| formula | system | method | remark | energy required for desorption of the etch product [eV] |
|---|---|---|---|---|
| m-HfO₂(1̄11) fluorinated to 18.3 F per nm² | reaction Hf(PEt3)* + 4 F* → Hf vacancy + HfF4(PEt3)(g) at a top Hf atom (originally bonded to 6 F; already out on the surface, 6.3 Å from its lattice site), with surface reconstruction, 1.31 nm² surface cell | RPBE//r2SCAN+rVV10 | not checked against measurements; the surface has many rebuilt forms, and lower ones may exist; the surface is metastable, as it has a lower form | 0.65 |
| α-AlF3(01-12) with one added AlF3 unit | reaction Al(OH)3* → Al(OH)3(g) at the added Al atom (originally bonded to 5 F), 1.92 nm² cell | HSE06-D3(BJ)//r2SCAN+rVV10 | not checked against measurements; a state is an ion pair, not a neutral adsorbed molecule | 4.40 |
| LaCl₃(101̄0) facet | reaction LaH2* + Cl* → La vacancy + LaH2Cl(g) at a top La atom (originally bonded to 8 Cl), surface area of 1.96 nm² per cell | rev-vdW-DF2//r2SCAN+rVV10 | not checked against measurements | 4.92 |
| amorphous GaF₃ | reaction Ga(PMe3)* + 3 F* → Ga vacancy + GaF3(PMe3)(g) at a top Ga atom (originally bonded to 5 F), surface area of 1.39 nm² per cell | ωB97M-V//r2SCAN+rVV10 | not checked against measurements; a state may be metastable; one site of one small amorphous model | 3.08 |